DFT results

[one-shot HSE06 on r²SCAN+rVV10 orbitals and geometries] freestanding (101)-oriented tetragonal Hf0.5Zr0.5O2 (P42/nmc) thin film with a thickness of 6 cation layers, indexed on a 3.6 × 3.6 × 5.2 Å cell, Hf and Zr in alternate planes, bare, doped with 1 Si for Hf per 45 Å² cell, dopants in the second cation layer (remark: the same calculation in r2SCAN+rVV10 missed its lab check): silicon segregation energy ΔE_seg (zero at the film center, negative = more stable) = -0.171 eV per Si
[PBEsol on r²SCAN+rVV10 geometries] M-phase (P21/c) HfO2 (-111) film with 6 layers of metal ions and vacuum on both sides, 2×1 cell, bare, doped with 1 Si for Hf per 87 Å² cell, dopants in the outermost cation layer (remark: the same calculation in r2SCAN+rVV10 missed its lab check): silicon segregation energy ΔE_seg (zero at the film center, negative = more stable) = -1.185 eV per Si